At the r²SCAN level, SrPd2AlSn [P4/nmm] shows an imaginary part of the dielectric constant due to interband transitions at 0.5 eV of 93, an imaginary part of the dielectric constant due to interband transitions at 0.75 eV of 46, an imaginary part of the dielectric constant due to interband transitions at 1 eV of 24, an imaginary part of the dielectric constant due to interband transitions at 1.25 eV of 17, an imaginary part of the dielectric constant due to interband transitions at 1.5 eV of 12 and an imaginary part of the dielectric constant due to interband transitions at 2 eV of 7.0.
At the r²SCAN level, manganese monoboride (MnB) [Cmcm] shows an imaginary part of the dielectric constant due to interband transitions at 0.5 eV of 51, an imaginary part of the dielectric constant due to interband transitions at 0.75 eV of 38, an imaginary part of the dielectric constant due to interband transitions at 1 eV of 33, an imaginary part of the dielectric constant due to interband transitions at 1.25 eV of 30, an imaginary part of the dielectric constant due to interband transitions at 1.5 eV of 26 and an imaginary part of the dielectric constant due to interband transitions at 2 eV of 21.
At the r²SCAN level, DyRu3B2 [P6/mmm] shows an imaginary part of the dielectric constant due to interband transitions at 0.5 eV of 58, an imaginary part of the dielectric constant due to interband transitions at 0.75 eV of 46, an imaginary part of the dielectric constant due to interband transitions at 1 eV of 52, an imaginary part of the dielectric constant due to interband transitions at 1.25 eV of 47, an imaginary part of the dielectric constant due to interband transitions at 1.5 eV of 20 and an imaginary part of the dielectric constant due to interband transitions at 2 eV of 14.
According to r²SCAN, Re6RhPt [P-6m2] has an imaginary part of the dielectric constant due to interband transitions at 0.5 eV of 54, an imaginary part of the dielectric constant due to interband transitions at 0.75 eV of 61, an imaginary part of the dielectric constant due to interband transitions at 1 eV of 46, an imaginary part of the dielectric constant due to interband transitions at 1.25 eV of 32, an imaginary part of the dielectric constant due to interband transitions at 1.5 eV of 30 and an imaginary part of the dielectric constant due to interband transitions at 2 eV of 26.
At the r²SCAN level, ScMnRu2C [P4/mmm] shows an imaginary part of the dielectric constant due to interband transitions at 3 eV of 20 and an imaginary part of the dielectric constant due to interband transitions at 5 eV of 8.6.
According to r²SCAN, HfMoGa2 [Pnma] has an imaginary part of the dielectric constant due to interband transitions at 3 eV of 21 and an imaginary part of the dielectric constant due to interband transitions at 5 eV of 12.
At the r²SCAN level, Sc6Rh7Ga16 [Fm-3m] shows an imaginary part of the dielectric constant due to interband transitions at 0.5 eV of 78, an imaginary part of the dielectric constant due to interband transitions at 0.75 eV of 69, an imaginary part of the dielectric constant due to interband transitions at 1 eV of 46, an imaginary part of the dielectric constant due to interband transitions at 1.25 eV of 30, an imaginary part of the dielectric constant due to interband transitions at 1.5 eV of 19 and an imaginary part of the dielectric constant due to interband transitions at 2 eV of 18.
At the r²SCAN level, La2GaGe3 [Fmmm] shows an imaginary part of the dielectric constant due to interband transitions at 3 eV of 11 and an imaginary part of the dielectric constant due to interband transitions at 5 eV of 7.0.
According to r²SCAN, La6ScAg5 [Cmmm] has an imaginary part of the dielectric constant due to interband transitions at 3 eV of 8.5 and an imaginary part of the dielectric constant due to interband transitions at 5 eV of 5.3.
At the r²SCAN level, DyAgSi [P-62m] shows an imaginary part of the dielectric constant due to interband transitions at 0.5 eV of 23, an imaginary part of the dielectric constant due to interband transitions at 0.75 eV of 15, an imaginary part of the dielectric constant due to interband transitions at 1 eV of 19, an imaginary part of the dielectric constant due to interband transitions at 1.25 eV of 24, an imaginary part of the dielectric constant due to interband transitions at 1.5 eV of 21 and an imaginary part of the dielectric constant due to interband transitions at 2 eV of 17.
At the r²SCAN level, LaIrAl2 [R-3m] shows an imaginary part of the dielectric constant due to interband transitions at 0.5 eV of 40, an imaginary part of the dielectric constant due to interband transitions at 0.75 eV of 14, an imaginary part of the dielectric constant due to interband transitions at 1 eV of 23, an imaginary part of the dielectric constant due to interband transitions at 1.25 eV of 19, an imaginary part of the dielectric constant due to interband transitions at 1.5 eV of 16 and an imaginary part of the dielectric constant due to interband transitions at 2 eV of 11.
At the r²SCAN level, ZrTi2In [P4/mmm] shows an imaginary part of the dielectric constant due to interband transitions at 3 eV of 14 and an imaginary part of the dielectric constant due to interband transitions at 5 eV of 7.2.